Computed values

r2SCAN predicts that FeIr4Ga3 (P4/mmm) has a magnetic moment of 0.57 μB per atom.
r2SCAN gives MoFeRh2 (I4/mmm) a magnetic moment of 0.69 μB per atom.
r2SCAN+U predicts that HgNp(PO4)2 (C2/m) has a magnetic moment of 0.25 μB per atom.
r2SCAN gives CrNiPt6 (P4/mmm) a magnetic moment of 0.00 μB per atom.
r2SCAN predicts that Cr3PtP4 (Pm) has a magnetic moment of 0.46 μB per atom.
r2SCAN predicts that TlCuTcF6 (P312) has a magnetic moment of 0.33 μB per atom.
r2SCAN gives Y5Mg (C2/m) a magnetic moment of 0.00 μB per atom.
r2SCAN predicts that CrPt8 (I4/mmm) has a magnetic moment of 0.25 μB per atom.
r2SCAN gives Y3RuO6 (R-3) a magnetic moment of 0.10 μB per atom.
r2SCAN+U+rVV10 predicts that KZnCrCl6 (P-31c) has a magnetic moment of 0.33 μB per atom.
r2SCAN+rVV10 gives KMnPu2Se4 (Cmcm) a magnetic moment of 0.75 μB per atom.
r2SCAN+rVV10 gives Tl2Ag2NpSe4 (C2/m) a magnetic moment of 0.00 μB per atom.
r2SCAN+U predicts that SrCdCoF6 (P-31c) has a magnetic moment of 0.33 μB per atom.
r2SCAN predicts that Ta6MnAl (Pm-3) has a magnetic moment of 0.08 μB per atom.
r2SCAN+U gives BiMgCoO5 (P2_1/c) a magnetic moment of 0.00 μB per atom.
r2SCAN predicts that WNi6Rh (I4/mmm) has a magnetic moment of 0.28 μB per atom.
r2SCAN+U gives Cu2FeAsO6 (P1) a magnetic moment of 0.00 μB per atom.
r2SCAN predicts that K2LaPuO6 (Fm-3m) has a magnetic moment of 0.00 μB per atom.
r2SCAN+rVV10 predicts that CoZr6Br15 (Im-3m) has a magnetic moment of 0.00 μB per atom.
r2SCAN+U+rVV10 gives RbYFeBr6 (C2) a magnetic moment of 0.00 μB per atom.
r2SCAN predicts that Am6TeO12 (R-3) has a magnetic moment of 1.89 μB per atom.
r2SCAN predicts that Sc2Co5B4 (Fmmm) has a magnetic moment of 0.00 μB per atom.
r2SCAN gives FeCo2Zn (P4/mmm) a magnetic moment of 0.00 μB per atom.
r2SCAN predicts that Cu(O2)(SeO3) (P2_12_12_1) has a magnetic moment of 0.00 μB per atom.
r2SCAN+U+rVV10 predicts that RbBiNiBr6 (P312) has a magnetic moment of 0.22 μB per atom.
r2SCAN+U+rVV10 predicts that BiCu3O2(SeO3)2I (Pmmn) has a magnetic moment of 0.20 μB per atom.
r2SCAN gives Ba2CuUO6 (I4/m) a magnetic moment of 0.00 μB per atom.
r2SCAN+rVV10 gives Zr2NbTe6 (C2/m) a magnetic moment of 0.00 μB per atom.
r2SCAN gives Y7Pd2S2 (Imm2) a magnetic moment of 0.07 μB per atom.
r2SCAN+rVV10 gives Li2NpPuBr8 (P-1) a magnetic moment of 0.75 μB per atom.
r2SCAN predicts that Sc8IrGa2 (C2/m) has a magnetic moment of 0.00 μB per atom.
r2SCAN predicts that Ni2Ir (P-3m1) has a magnetic moment of 0.72 μB per atom.